Calculated properties

[DFT-PBE] CHfNZr (space group #160): density of states within about 0.2 eV of the Fermi level = 0.247 states/eV per atom, mean Fermi velocity = 8.385 10⁵ m/s
[DFT-PBEsol] MgO₃Zn₂ (space group #71), (0 0 1) slab, 9.0-Å-thick slab: electron affinity = 5.03 eV